We ran r²SCAN-D4/SMD//B3LYP-D4 on the cleavage of the Si–O bond by aqueous H2F3⁻ in the Si(OH)2F-OSi(OH)3 cluster model of SiO2 (plus 3 explicit H2O, etchant conc. 1 M, proceeding associatively) (remark: this method missed its lab check) and found that its ΔG‡(25 °C, largest rise from reactants or any earlier minimum) is 30.8 kJ/mol and its log10(k_Eyring/s⁻¹) per bond at 25 °C with 1 mol/L etchant is 7.4.
We ran LC-ωPBE-D3(BJ)/SMD//B3LYP-D4 on HF-mediated Si–Ge bond scission in the SiGe model cluster Si(GeH3)(OH)2-GeH3 in water (plus 3 explicit H2O, etchant conc. 1 M, proceeding associatively) (remark: this method missed its lab check; ωB97M-V's barriers for Ge and SiGe are far above those from measured etch rates) and found that its ΔG‡(25 °C, largest rise from reactants or any earlier minimum) is 71.9 kJ/mol and its log10(k_Eyring/s⁻¹) per bond at 25 °C with 1 mol/L etchant is 0.2.
We ran PBE0-D3(BJ)/SMD//B3LYP-D4 on the aqueous cleavage of the Si-N bond of Si(NHSiH3)2F-NHSiH3 (a cluster model of silicon nitride) by H3PO4 (3 further explicit waters, etchant at 1 mol/L, an alternative to the lowest path found, associative path) (remark: this method missed its lab check; ωB97M-V's Si-N barriers are far below those from measured etch rates) and found that its ΔG‡(25 °C, largest rise from reactants or any earlier minimum) is 47.8 kJ/mol.
We ran ωB97M-V/SMD//B3LYP-D4 on hydrolytic B-O cleavage of B(OH)2-OSi(OH)3 (a cluster representing borosilicate glass) by aqueous acid (H3O⁺) (extra explicit waters: 3, etchant: 1 M, mechanism: associative, path: alternative to the lowest found) (remark: this method missed its lab check; probably too high, as the hydronium must stay beside the bond) and found that its ΔG‡(25 °C, largest rise from reactants or any earlier minimum) is 77.2 kJ/mol.
We ran ωB97M-V/SMD//B3LYP-D4 on the aqueous cleavage of the Sb-O bond of Sb(OH)2-OSb(OH)2 (a cluster model of the native oxide of a III-V compound of Sb) by F⁻ (3 further explicit waters, etchant at 1 mol/L, associative path) (remark: this method missed its lab check) and found that its ΔG‡(25 °C, largest rise from reactants or any earlier minimum) is 66.0 kJ/mol, its log10(k_Eyring/s⁻¹) per bond at 25 °C with 1 mol/L etchant is 1.2 and its log10 k_Eyring (second order, per bond, k in L mol⁻¹ s⁻¹, dilute limit, 25 °C) is 1.2.
We ran PBE0-D3(BJ)/SMD//B3LYP-D4 on water attack on SiH(SiH3)2-H (a cluster analogue of silicon) with Si–H bond rupture in aqueous media (model with 2 extra explicit waters, reacting directly in pure water without forming an adduct) (remark: this method missed its lab check) and found that its ΔG‡(25 °C, largest rise from reactants or any earlier minimum) is 130.4 kJ/mol and its log10 k (Eyring, per bond, k in s⁻¹, 25 °C, pure water) is -10.1.
We ran LC-ωPBE-D3(BJ)/SMD//B3LYP-D4 on the wet-etch step in which aqueous F⁻ breaks the Ge-H bond of the germanium model cluster Ge(GeH3)(OH)2-H (extra explicit waters: 3, etchant: 1 M, mechanism: associative, path: alternative to the lowest found) (remark: this method missed its lab check; ωB97M-V's barriers for Ge and SiGe are far above those from measured etch rates) and found that its ΔG‡(25 °C, largest rise from reactants or any earlier minimum) is 157.9 kJ/mol.
We ran r²SCAN-D4/SMD//B3LYP-D4 on the aqueous cleavage of the Si-O bond of Si(OSiH3)2(CH3)-OSiH3 (a cluster model of a low-k organosilicate) by HF with acetic acid (3 further explicit waters, etchant at 1 mol/L, its parts already together, associative path) (remark: this method missed its lab check) and found that its ΔG‡(25 °C, largest rise from reactants or any earlier minimum) is 66.4 kJ/mol and its log10(k_Eyring/s⁻¹) per bond at 25 °C with 1 mol/L pre-associated etchant is 1.2.